Calculated properties

We ran DD-PBE0 on interstitial Cl in amorphous InGaZnO4 (cooled at 270 K/ps) (mean over sites) (remark: a learned potential made the glass; not checked against measurements; a lower hop is often missed; one hop doesn't show how mobile it is) and found that its minimum E_a for a single Cl hop (q = -1) is 0.98 eV.